Calculated properties

When FeRbSe2 in I-4m2 is calculated with DFT (PBEsol) (remark: not the ground state), the formation energy is -0.48 eV/atom. We ran v2-sregTM on AlPtNiZn in I-4m2 and found that its mean density of states in a window of roughly ±0.2 eV centred on EF is 0.319 states/eV per atom and its Fermi-surface average of vF is 7.500 10⁵ m/s. When Mg2CdZnSe4 in Amm2 is calculated with r2SCANh+SOC, the calculated Eg (direct) is 2.575 eV. When MgBaC2O6 in R-3 is calculated with DFT (r2SCAN) (remark: without LO-TO splitting), the ω_max(Γ) is 1456 cm-1. We ran MACE-MPA-0 (machine-learned potential) on Sr2WCO6 in P-1 and found that its volume per atom is 12.2 Å3/atom. When fluorine in R-3m is calculated with HSE06+D3 (remark: doubtful: two programs disagree under rVV10), the cell length a is 3.163 angstrom, the c is 10.94 angstrom, the mean nearest-neighbour (NN) spacing is 1.389 angstrom, the min. F–1NN distance is 1.389 angstrom and the maximum distance from F to its first-shell neighbors is 1.389 angstrom. When Al2TeS in C2/m is calculated with r2SCAN+D3(BJ)-ATM, the volume per atom is 26.8 Å3/atom. We ran hybrid DFT (HSE06) on AlB2P2As in Imm2 (+1% biaxial strain in the (100) plane, other dimensions held) and found that its mean nearest-neighbour (NN) spacing is 2.090 angstrom, its min. P–1NN distance is 2.028 angstrom and its maximum distance from P to its first-shell neighbors is 2.058 angstrom. We ran PBEsol+SOC on VSTe in P3m1 and found that its net magnetic moment μ is 0.37 μB per atom. We ran PET-OMat-S (machine-learned potential) on Ga3In3Y2Sb8 in P3m1 and found that its volume per atom is 35.3 Å3/atom. When PtNiCuAl3 in P3m1 is calculated with r2SCAN+rVV10, the formation energy is -0.66 eV/atom. When Ta6CuSn in Pm-3 is calculated with PBEsol+SOC (remark: doubtful: the average over energy may be far from the value at the Fermi level itself, and can even change the other way), the mean density of states in a window of roughly ±0.2 eV centred on EF is 1.356 states/eV per atom. We ran BEEF-vdW on PtSnZr2Se8 in P3m1 (under biaxial strain of +3% in the (0001) plane, other dimensions fixed) and found that its calculated Eg (direct) is 0.878 eV. We ran AM05 on NiMnCo2B2 in Fmm2 (shear strain of +1.5% between the [001] and [100] directions) and found that its net magnetic moment μ is 0.81 μB per atom. We ran r2SCAN+D3(BJ) on In2Ga2Se3Te in Cm and found that its formation energy is -0.59 eV/atom. We ran DFT (PBEsol) on PbInIr2 in P4/mmm and found that its incompressibility is 170 GPa.